First-principles data

- clean (110) surface of molybdenum, C atom (bonded to H and 2 C, and to Mo of the surface; C-C 1.43 to 1.45 Å, C-surface Mo 2.58 Å; one of 2 alike) of intact adsorbed benzotriazole, coverage 0.89 × 10¹⁴ cm⁻²: r²SCAN on r²SCAN+rVV10 geometries Bader charge of C (ground state) -0.19 e, Bader charge of C (with the core hole, counting its charge) -1.25 e, adsorbate's gain of Bader electrons with the core hole (which overstates the charge transfer) 0.85, range of the initial-state C 1s shifts over the like atoms (highest less lowest) 0.25 eV